DFT results

compound  symmetry  system  method  remark  result
otherwise H-covered Si(001) with a (2×1) reconstruction  -  reaction PH2* + H* → PH* + H2(g) (elimination from an adsorbed fragment; the group's H leaves with the other site's H) at the two atoms of one dimer (Ge-PH2 and Ge-H), periodic surface cell, 2.36 nm²  rev-vdW-DF2//r2SCAN+rVV10  not checked against measurements; a spin crossing wasn't calculated; its electronic state is in doubt; the path's product lies well above the lowest  reverse activation barrier measured from the adsorbed final state -0.05 eV
amorphous Ga-Zn oxide (Ga:Zn = 2:1)  -  O atom (bonded to 2 Ga and 1 Zn; 3.92 Å from the defect) at an O vacancy (charge 0; the missing O was bonded to 3 Ga; nearest metals Ga at 1.4 Å, Ga at 1.6 Å, Ga at 2.3 Å, Ga at 3.4 Å and Zn at 3.4 Å)  HSE06 on r2SCAN geometries  such values missed their lab check; a learned potential made the glass  electric quadrupole coupling constant C_Q of the O-17 nucleus 6.33 MHz
Al3Ru2  I4/mmm, No. 139  Co on the Ru site  DFT-PBEsol  not checked against measurements  formation energy relative to the most stable Co site in the extreme Ru-rich limit, where a native defect has zero formation energy 0.79 eV; formation energy relative to the most stable Co site in the extreme Al-rich limit, where a native defect has zero formation energy 0.00 eV; formation energy above that of the most favorable Co site, for chemical potentials at the middle of their allowed range 0.00 eV
gas-phase ion-pair formation e⁻ + SnMe(SiH3) → Sn(SiH3)⁺ + CH3⁻ + e⁻  -  -  PBE0-D3(BJ)//ωB97X-D3(BJ)  not checked against measurements  minimum energy thermochemically required for the reaction at 0 K 9.47 eV